Simulation summary

[r²SCAN] Ir3Sc2Y (space group P4/mmm, tetragonal): cell volume per atom = 17.7 Å³/atom
[rev-vdW-DF2] In2ScTe4 (space group C2/m, monoclinic): cell volume per atom = 34.2 Å³/atom
[r²SCAN] TiAlCu6 (space group Pmm2): cell volume per atom = 12.3 Å³/atom
[GGA-PBEsol] Ti3MoGa2 (space group P4/mmm): cell volume per atom = 15.4 Å³/atom